DFT results

At the r²SCAN+rVV10 level, Ti₂SiSbTe₂ in P4̄m2 shows an E_form of -0.53 eV atom⁻¹.
According to PBEsol, the Y-Ti-Mn compound YTi₄Mn₅ in P4/mmm has an E_form of -0.10 eV atom⁻¹.